Calculated properties

InGaZnO4 (amorphous, low density, 4.75 g/cm³), Zn atom (neighbours O at 1.83, 1.90 and 2.06 Å; nearest metal In at 2.86 Å), undefected host, quenched structure no. 6; HSE06 ΔSCF on r2SCAN geometries (remark: not checked against measurements; a learned potential made the glass); core-electron binding energy shift ΔCEBE of Zn 2p from the Zn mean in the defect-free film: 0.52 eV